Simulation summary

At the r2SCAN level, a (010)-oriented surface of orthorhombic Cr2B (5.5 Å thick film) shows an electron work function of 4.05 eV. In the lab, Cr2B (Fddd) shows a work function of 2.46 eV (extrapolated to 0 K from linear high-temperature dependence).
At the PBEsol level, orthorhombic magnesium scandium gallium selenide MgScGaSe4 [P222] shows a ΔHf of -1.01 eV atom⁻¹.
According to r2SCAN, the neutral V_{Ni} defect (13-fold site) in tetragonal platinum nickel silicide PtNi3Si2 [P4mm] (periodic cell with 24 atoms) has an average outward displacement of the defect's nearest neighbors of -0.005 Å and a maximum host-atom displacement of 0.074 Å.
At the optB88-vdW level, a (100)-oriented surface of tetragonal barium iridium arsenide BaIr2As2 [I4/mmm] (4.0 Å thick film) shows an electron work function of 4.27 eV.
According to PET-MAD-S 1.6 (machine-learned potential), a (010)-oriented surface of orthorhombic platinum antimonide Pt3Sb2 [Ibam] (11.0 Å thick film) has a specific surface energy of 0.67 J/m².
According to PBEsol, a neutral Ni interstitial in CsNiC2N2Cl [I4/mmm] (28-atom cell, from the pure elements) has an energy of formation of 1.64 eV.
According to PBEsol, the neutral Si_{Ge} defect (next to 1 Si and 3 Sn) in rhombohedral SnGe4Si9 [R3m] (relative to the pure elements, supercell of 42 atoms) has an energy of formation of 0.03 eV.
At the HSE06 level, the (110) surface of Ge3Si [P21/m] (10.1 Å film, hydrogen-capped) shows a nucleus-to-nucleus film thickness excluding hydrogen atoms of 8.853 Å and a smallest separation between two non-hydrogen atoms of 2.355 Å.
According to vdW-DF3-opt2, the Zr_{Y} defect in hexagonal yttrium scandium boride YScB4 [P6/mmm] (sublattice concentration 1/9) has a DOS near EF (about ±0.4 eV) of 0.309 states/eV per atom.
At the SevenNet-0 (machine-learned potential) level, orthorhombic Fe3CoNi12 intermetallic [Amm2] shows an aggregate shear-wave velocity VS of 2.605 km s⁻¹ and an elastic Debye temperature θD of 392.5 K.
At the HSE06 level, the In_{Ga} defect (site 2 of 2) in TiAl3-type HfGa3 (sublattice concentration 1/27) shows a substitutional energy of 0.48 eV.
At the HSE06 level, the Ga_{Y} defect in orthorhombic yttrium aluminum nitride YAlN2 [Pna21] (sublattice concentration 1/8) shows a calculated largest energy gap near the Fermi level of 3.946 eV and a calculated energy gap between occupied and unoccupied states of 3.946 eV.